DFT results

r2SCAN molecular dynamics gives the recoil ejection of HfF from the surface of rearranged form of amorphous HfO2 with F, then modified (O replaced by 2 F: 3.3 per nm²) (kick along the outward normal to the group HfF as a whole, which has 1 Hf-O and 5 Hf-F bonds to the surface and whose Hf lies 2.21 Å below the highest atom, 1.19 nm² cell at 0 K) (remark: not checked against measurements; it probably comes clear as an ion, and the cost of making it neutral is counted; may be off, as the trajectory didn't conserve energy well; a learned potential made the glass; the threshold for a recoil of one of its atoms alone could be quite different) a threshold recoil energy for ejection of Hf as HfF₅ of 15.0 eV.